DFT results

* In2Ga2As3Sb [Pm, no. 6], +3% isotropic strain within the (001) plane: PBEsol+D3(BJ) E_strain 16.44 meV atom⁻¹, ⟨σ_∥⟩ (tension positive) 3.305 GPa